Computed values

Calculations on LiCd [Fd-3m, No. 227] (lattice parameters set to LiAl values) with PBEsol yield a mean nearest-neighbour distance of 2.737 Å and a Cd-site bond length averaged over the 8 nearest neighbours of 2.737 Å.
Calculations on ordered Mg0.5Hg0.5S [P-4m2, No. 115] (-3% strain along [001], no Poisson relaxation) with PBEsol yield a mean nearest-neighbour distance of 2.447 Å, a min. S–1NN distance of 2.422 Å and a maximum first-shell S–neighbour separation r_max of 2.522 Å.
With PBEsol, we obtain for LiGa3 [Pm-3m, No. 221] (lattice parameters set to ScGa3 values) a mean nearest-neighbour distance of 2.867 Å and a Li-site bond length averaged over the 12 nearest neighbours of 2.867 Å.
With PBEsol, we obtain for AuGa [P2_13, No. 198] (lattice parameters set to PdGa values) a mean nearest-neighbour distance of 2.568 Å and an Au-site bond length averaged over the 13 nearest neighbours of 2.804 Å.